Calculated properties

| Formula | Symmetry | Case | Method | Remark | Largest spin moment on one atom [μB] |
|---|---|---|---|---|---|
| FrRhF6 | R-3 | - | DFT-r2SCAN | - | 1.126 |
| Tl2CdMnF6 | Fm-3m | - | mTASK | - | 4.725 |
| LaYCu4O8 | I-4 | - | DFT-HSE06 | - | 0.461 |
| ZrTiMoO6 | P1 | - | DFT-HSE06 | - | 1.651 |
| CsTbS2 | R-3m | (11-20) facet, 6.1 Å slab | DFT-PBEsol | - | 5.893 |
| RuTlTeO6 | P312 | (11-20) facet, 10.5 Å slab | DFT-PBEsol | - | 0.000 |
| Cr4MoWS4Se8 | Cm | - | rVV10 | doubtful | 0.794 |
| LiFeC2O6 | R-3 | - | SOGGA | not the ground state | 4.032 |
| Cs4KLiFe2F12 | R-3m | - | vdW-DF-C09 | - | 4.080 |
| Ta3VN4 | P-6m2 | (11-20) facet, 7.2 Å slab | DFT-PBEsol | - | 0.833 |
| KNaRu2O6 | C2/c | Cs substituting for K, 1 in 4 | DFT-r2SCAN | not the ground state | 0.485 |
| ScAsO3 | R3m | point defect Sn_As, 1 of 7 replaced | DFT-r2SCAN | doubtful: two programs disagree under PBEsol | 0.383 |